Calculated properties

rev-vdW-DF2 predicts that the surface step CH3C(O)O* + O* → CH2C(O)O* + OH* on the (10-15) face of ruthenium (remark: this method missed its lab check; the barrier may be too low, as DFT didn't follow the whole path) has an activation barrier from the separately adsorbed reactants of 1.84 eV.
rev-vdW-DF2 gives the surface step CH2CH(CH2)O* + O* → CH2CH(CH)O* + OH* on the (111) face of molybdenum (remark: this method missed its lab check) an activation barrier from the separately adsorbed reactants of 1.30 eV.